Calculated properties

crystal  symmetry  case  method  remark  result
(010) Ag2GeHgS3Se surface  Cm  4.0 Å thick film  rMS-RPBEl  -  IP 5.85 eV
(110) AgPd2Zr surface  P4/mmm  4.8 Å thick film  PBEsol+DMFT  -  largest long-lived d-shell local moment in the paramagnetic state 0.000 μB; largest instantaneous d-shell moment m_inst 0.746 μB; mass enhancement factor 1.008
Cu5Pd7  -  thin film exposing the (100) face, ~7 Å thick ({10-10} of the parent hexagonal lattice)  DFT-LDA  -  workfunction 5.41 eV
(001) SiSn surface  P4322  hydrogen-terminated film, 11.9 Å thick  hybrid DFT (HSE06)  -  calculated minimum direct band gap 1.572 eV
(110) Ru3Si2W surface  P4/mmm  8.1 Å thick film  PBEsol+DMFT  -  largest long-lived d-shell local moment in the paramagnetic state 0.084 μB; largest instantaneous d-shell moment m_inst 1.483 μB; mass enhancement factor 1.098
C4Hf2MoNb  R3m  -  AM05  -  calculated band gap 0.00 eV
Pb2Pt  I4/mcm  As dopant on a Pb site, 1/16 substitution  DFT (PBEsol)  -  substitutional energy 0.31 eV
(100) Au4Pd2Ti surface  C2/m  9.0 Å thick film  PET-OMAD-S (machine-learned potential)  -  surface energy per unit area 1.55 J/m^2
InGa3Se4  Cm  sheet, 2 layers  rVV10  -  hole eff. mass (directional harmonic avg.) 1.794 mₑ
AlN  Fm-3m  -  hybrid DFT (HSE06)  -  effective mass of electrons 0.38 mₑ
AlSi2Zr2  C2/c  -  DFT (r2SCAN)  -  DOS within ~0.2 eV of E_F 0.426 states/eV per atom
Ag2Bi2Cs3Rb  Pm  neutral missing Bi atom (site 2 of 2), 32 atoms/cell  r2SCAN+D3(BJ)  -  total magnetization of the cell 1 μB; largest atomic spin magnetic moment 0.049 μB
indium(II) telluride  I4/mcm  Gd dopant on an In site (4-fold site), 1/16 substitution  TASK  -  total magnetization of the cell 7.058 μB; largest atomic spin magnetic moment 6.811 μB
Cd2S5SeZn4  Pm  In dopant on a Cd site (next to 4 S), 1/4 substitution  r2SCAN+D4  -  calculated maximum gap around the Fermi energy 1.582 eV; calculated electronic gap between occupied and empty levels 0.000 eV
Bi3SbSc2Te9  P1  neutral missing Te atom (site 4 of 9), 30-atom simulation cell, with respect to the elemental phases  r2SCAN+D3(BJ)  -  formation energy E_f 1.72 eV
Al3B2As5  R3m  (11-20) surface, 3.7 Å film  DFT (PBEsol)  -  surface energy per unit area 0.51 J/m^2
AuTi2V  P4/mmm  Ni dopant on an Au site, 1/8 substitution  hybrid DFT (HSE06)  -  DOS within ~0.4 eV of E_F 0.803 states/eV per atom
YPS  P21/m  Lu dopant on an Y site, 1/8 substitution  DFT (r2SCAN)  -  a-axis length 5.035 Å; lattice parameter b 8.048 Å; c 7.332 Å; average distance from the dopant site to its 7 nearest neighbors 2.315 Å; change in average atomic volume -0.590 %
Au8Hf2Zn  C2/m  neutral Au-on-Hf antisite defect, 33 atoms/cell  DFT (PBEsol)  -  DOS within ~0.4 eV of E_F 0.311 states/eV per atom
Al5S8Zn  F-43m  -  HSE03  doubtful  DOS within ~0.4 eV of E_F 0.148 states/eV per atom
Au3Pd  P63/mmc  -  MS0  -  DOS within ~0.2 eV of E_F 0.329 states/eV per atom
Ba2O3Zn  C2/c  Pd dopant on a Zn site, 1/4 substitution  OFR2  -  calculated maximum gap around the Fermi energy 1.169 eV; calculated electronic gap between occupied and empty levels 1.169 eV
(010) Ca2MgN4W surface  Pmn21  12.8 Å thick film  DFT (r2SCAN)  -  calculated minimum direct band gap 1.995 eV
Ni3Ag7Cu2Sn4  Pm  Co substituting for Cu (next to 4 Ag, 4 Ni and 4 Sn), 1 in 4  DFT (PBEsol)  -  DOS within ~0.4 eV of E_F 0.477 states/eV per atom; spin polarisation near the Fermi level -7.63 %; total magnetization of the cell 0.676 μB; largest atomic spin magnetic moment 0.711 μB